DFT results

Within r2SCAN+rVV10, a neutral vacancy on the Se sublattice (site 3 of 4) in orthorhombic ReSe8Ta3 (#44) (24-atom cell) (remark: doubtful: the average over energy may be far from the value at the Fermi level itself, and can even change the other way) is found to have a density of states N(E) averaged over approximately EF ± 0.4 eV of 0.217 states/eV per atom. Within optPBE-vdW, a neutral S interstitial in monoclinic CoInS3Ti (#11) (36-atom cell) is found to have a density of states N(E) averaged over approximately EF ± 0.4 eV of 0.463 states/eV per atom, a DOS spin polarization near EF of -13.69 %, a net spin magnetic moment per cell of 6.914 μB and a maximum local spin moment of 1.226 μB. Lu substituting for Y in LaY2Pd9 (P4/mmm) (1 in 4) was studied in r2SCAN+SOC, where its density of states N(E) averaged over approximately EF ± 0.4 eV equals 0.422 states/eV per atom. Within r2SCAN, a neutral Ca-on-Ni antisite in monoclinic Au8CaNi4 (#12) (26-atom cell) is found to have a density of states N(E) averaged over approximately EF ± 0.4 eV of 0.634 states/eV per atom. Se-site Te in orthorhombic NSeTi3 (#63) (1 in 6) was studied in r2SCAN+SOC, where its density of states N(E) averaged over approximately EF ± 0.4 eV equals 0.613 states/eV per atom. A neutral Bi-on-Rh antisite in monoclinic Au2Bi4Rh (#12) (28-atom cell) was studied in r2SCAN, where its density of states N(E) averaged over approximately EF ± 0.4 eV equals 0.457 states/eV per atom. Within r2SCAN, a neutral vacancy on the Se sublattice (site 2 of 2) in monoclinic GeSc4Se2Te (#10) (32-atom cell) is found to have a density of states N(E) averaged over approximately EF ± 0.4 eV of 0.451 states/eV per atom. Ge-site As (site 2 of 2) in monoclinic Ge2IrPd3Si2 (#6) (12.5% As) was studied in HSE06, where its density of states N(E) averaged over approximately EF ± 0.4 eV equals 0.200 states/eV per atom. tetragonal Al5NiTi (#123) was studied in TM, where its density of states N(E) averaged over approximately EF ± 0.4 eV equals 0.472 states/eV per atom. A neutral Pd-on-In antisite in rhombohedral Ba2InPd3 (#166) (24-atom cell) was studied in r2SCAN+SOC, where its density of states N(E) averaged over approximately EF ± 0.4 eV equals 0.419 states/eV per atom. Within LDA, orthorhombic AgMgPdPt (#47) is found to have a density of states N(E) averaged over approximately EF ± 0.4 eV of 0.418 states/eV per atom. Within r2SCAN+rVV10, Cr-site W in tetragonal CrPt9Ti2 (#123) (1 in 4) is found to have a density of states N(E) averaged over approximately EF ± 0.4 eV of 0.584 states/eV per atom, a DOS spin polarization near EF of 35.09 % and a maximum local spin moment of 3.673 μB. Cu-site Co in tetragonal Cu2InPd (#123) (1 in 16) was studied in r2SCAN, where its density of states N(E) averaged over approximately EF ± 0.4 eV equals 0.356 states/eV per atom, its DOS spin polarization near EF equals -1.67 %, its net spin magnetic moment per cell equals 1.693 μB and its maximum local spin moment equals 1.847 μB. Cl-site Se in monoclinic ClH2O2Yb (#11) (1 in 4) was studied in OFR2, where its density of states N(E) averaged over approximately EF ± 0.4 eV equals 0.119 states/eV per atom. Within OFR2, the neutral H interstitial in rhombohedral La3S8Y5 (#166) (32-atom cell) is found to have a density of states N(E) averaged over approximately EF ± 0.4 eV of 0.477 states/eV per atom. orthorhombic CdGa11Sc4 (#38) (close pair) was studied in r2SCAN, where its density of states N(E) averaged over approximately EF ± 0.4 eV equals 0.321 states/eV per atom and its defect pairing energy (negative when pairing is favourable) equals -0.009 eV. Ni-site Co in rhombohedral Cu2IrNiSc4 (#166) (1 in 4) was studied in HSE06, where its density of states N(E) averaged over approximately EF ± 0.4 eV equals 0.526 states/eV per atom. Within r2SCAN+SOC, Cd-site In in tetragonal CdS4Yb2 (#141) (1 in 4) is found to have a density of states N(E) averaged over approximately EF ± 0.4 eV of 2.642 states/eV per atom. Within r2SCAN, hexagonal Al6CoNi (#187) is found to have a density of states N(E) averaged over approximately EF ± 0.4 eV of 0.305 states/eV per atom. Within PBEsol, monoclinic Nb2S3Se3Ta2 (#6) is found to have a density of states N(E) averaged over approximately EF ± 0.4 eV of 0.424 states/eV per atom, a Hill-averaged shear modulus GH of 53.39 GPa, a Young's modulus (Voigt–Reuss–Hill average) of 134.7 GPa, a highest Γ-point phonon frequency of the simulation cell of 401.4 cm⁻¹, an alloy formation enthalpy from the Pm parent compounds Nb4Se3S3 and Ta4Se3S3 of -3.578 meV per atom and a ν_VRH of 0.262. Within HISS, O-site N in monoclinic AgCu2O4 (#15) (1 in 16) is found to have a density of states N(E) averaged over approximately EF ± 0.4 eV of 0.173 states/eV per atom. A neutral vacancy on the Pd sublattice (site 2 of 5) in tetragonal Pd12Sc3Sn (#123) (32-atom cell) was studied in r2SCAN, where its density of states N(E) averaged over approximately EF ± 0.4 eV equals 0.530 states/eV per atom. Within SOGGA, orthorhombic FeHfNiZr5 (#42) is found to have a density of states N(E) averaged over approximately EF ± 0.4 eV of 1.068 states/eV per atom, a DOS spin polarization near EF of -2.27 % and a maximum local spin moment of 0.463 μB. Within rVV10, trigonal Fe8Hf2TaZr (#156) is found to have a density of states N(E) averaged over approximately EF ± 0.4 eV of 1.063 states/eV per atom, a DOS spin polarization near EF of -10.26 % and a maximum local spin moment of 1.778 μB.